First-principles data

PBEsol predicts that a neutral Au-site vacancy (V_Au) in B2 AuMg (32-atom cell, Au-rich) has a formation energy E_f of 1.14 eV.
rev-vdW-DF2 predicts that a two-dimensional structure of Ge2BiSb3Te8 (space group Pm) (2 layers) has an average nearest-neighbor distance of 2.980 Å, a thickness t measured between outermost atomic centres of 25.09 Å and an average interlayer spacing of 13.94 Å.